Calculated properties

formula	symmetry	functional	remark	formation energy per atom [eV/atom]
intermetallic Sr3Cu2AgZn3	P-62c	r2SCAN+D3(BJ)	-	-0.1
CoPt5Cu4	P4/mmm	r²SCAN	-	-0.2
intermetallic BaYPt2	P4/mmm	r²SCAN	-	-1.1
intermetallic RuRh7Pt4	P-3m1	r²SCAN	-	0.0
MgTa4Rh5	P4/mmm	r2SCAN+SOC	doubtful: it includes the strain energy of another functional's geometry	-0.5
magnesium hafnium carbide (MgHf2C)	R-3m	SevenNet-0 (machine-learned potential)	-	-0.6
intermetallic PtPd2Al	I4/mcm	PET-OMAD-S (machine-learned potential)	-	-0.7
CaCo2Si2N	I4/mmm	r²SCAN	-	-0.7